Mo (molybdenum) by DFT (PBE) -> volumetric mass density 10.10 g/cc, average nearest-neighbor distance ⟨d_NN⟩ 2.736 angstrom, lattice parameter a 3.159 angstrom, mean distance between the molybdenum site and the 8 closest atoms 2.736 angstrom [lab value: density = 10.2 g/cm³ (cubic), a = 3.147 Å (bcc, powder, 298 K, filings annealed 1000 C for 3 h)]
GaSe, sheet by SCAN -> theoretical band gap E_g 2.39 eV
In2Ge2O7 (indium germanate) (#227), at 2 GPa by r²SCAN+D3(BJ) -> direction-averaged hole mass m_h (harmonic mean) 1.857 m0
C5Si4Sn (#44), +1% biaxial strain in the (001) plane by DFT (PBEsol) (remark: without LO-TO splitting) -> maximum zone-center phonon frequency (no LO-TO splitting) 847 cm^-1
Fe4NbSc (#216) by SevenNet-0 (machine-learned potential) -> lowest zone-center optical phonon frequency (negative if imaginary) 104.8 cm^-1
AlIn2N3 (#36), -2% uniaxial strain along [010] by RPBE -> strain energy 3.209 meV/atom, applied uniaxial stress (σ > 0 for tension) -3.518 GPa
S10Sn4Ta (#164), -1.6% uniaxial strain along [1-100] by rVV10 -> near-Fermi-level density of states (DOS, window half-width ≈ 0.4 eV) 0.168 states/eV per atom, strain energy 2.059 meV/atom, applied uniaxial stress (σ > 0 for tension) -1.827 GPa
Cd2HgS2Se (#44), on the lattice of HgZn2S2Se by PW91 -> theoretical lowest direct bandgap 0.640 eV
Sb2Se2Te, 2D slab by DFT (PBE) -> conduction band minimum below the vacuum level 4.79 eV
IMgScSe2 (#119) by PET-OMAD-S (machine-learned potential) -> formation energy per atom -1.22 eV per atom
VHfTaS6 (P3m1) by PBE+D3(BJ) -> net magnetization 0.12 Bohr magnetons per atom
Sc2Zr2O7 (Fd-3m) by DFT (PBEsol) -> bulk modulus B_0 175 GPa
MgSiO3 (magnesium metasilicate) (#12) by optB88-vdW -> direction-averaged hole mass m_h (harmonic mean) 2.696 m0
WReS4 (P-6m2) by MS2 -> near-Fermi-level density of states (DOS, window half-width ≈ 0.2 eV) 0.602 states/eV per atom
AlBi2O6Sc (#146) by SevenNet-0 (machine-learned potential) -> lowest zone-center optical phonon frequency (negative if imaginary) 74.65 cm^-1
AlBSb2, 2D slab by DFT (PBEsol) -> average nearest-neighbor distance ⟨d_NN⟩ 2.256 angstrom, thickness excluding van der Waals radii 0.000 angstrom, lattice parameter a 3.989 angstrom, b-axis lattice constant 7.186 angstrom, Sb-site bond distance averaged over the first neighbor shell 2.201 angstrom
Al2MnNi3 (#123), -2.25% uniaxial strain along [100] by DFT (LDA) -> near-Fermi-level density of states (DOS, window half-width ≈ 0.2 eV) 0.590 states/eV per atom, electron spin polarization in an energy window around E_F -20.80 %, maximum site-projected spin moment 3.170 μ_B
R8 germanium by DFT (PBE) -> bulk modulus B_0 55 GPa [lab value: Ge (diamond, Fd-3m): bulk modulus = 75 GPa (single crystal, adiabatic)]
NiSi8Ti3 (#221) by PET-OMat-S (machine-learned potential) -> formation energy per atom -0.13 eV per atom
ZrN (P63/mmc), +1.5% biaxial strain in the (0001) plane by DFT (LDA) (remark: doubtful) -> average electron speed at the Fermi level 4.764 10⁵ m/s
ScGaN2 (P-4m2) by revPBE -> atomic volume 13.6 Å³/atom
O4TaTi (#115) by RPBE -> theoretical band gap E_g 0.00 eV
AlAsPTl (#160) by DFT (r2SCAN) (remark: doubtful: the gap is so narrow that the bands may be inverted) -> direction-averaged hole mass m_h (harmonic mean) 0.066 m0
defect chalcopyrite CdGa2Te4 (I-4), -1% biaxial strain in the (100) plane by PW91 -> direction-averaged hole mass m_h (harmonic mean) 0.201 m0